Simulation summary

a Ti₃MoRh₂(110) slab in P4/mmm (6.6 Å thin film) was studied in HSE12s, where its work function Φ equals 4.37 eV. Mn substituting for Cu in Hf4Ir3Cu in Pmm2 (1 in 4) was studied in GGA-PBEsol, where its substitution energy equals 0.84 eV. Within rVV10, a free-standing 2D crystal of plutonium(III) bromide in Cmcm (1-layer slab) is found to have a net magnetization of 1.25 μB per atom. Within HSE, a zinc monoselenide(112̄0) slab in R3m (6.0 Å thin film) is found to have an EA of 3.29 eV. In the lab, ZnSe (cubic, F-43m) shows an electron affinity of 4.09 eV.